We ran r2SCAN meta-GGA on Nb3V2Ge (space group Cmmm) and found that its density is 7.89 g/cm³, its energy above competing phases is 138 meV/atom, its cohesive energy is 5.57 eV/atom and its states at Fermi level is 0.88 per eV per atom. We ran r²SCAN+U on Lu2VO5 (space group C2/m, #12) and found that its density is 8.19 g/cm³ and its energy above competing phases is 1 meV/atom.